## Cu at the Σ5 symmetric tilt grain boundary on the (310) plane with [001] tilt axis in fcc Rh, Rh substitutional site, 2.3 Å off the boundary plane, 1 solute/0.91 nm²
r2SCAN results
remark: this method missed its lab check
solute segregation energy, referenced to a substitutional site in bulk Rh (negative values favour segregation): -0.04 eV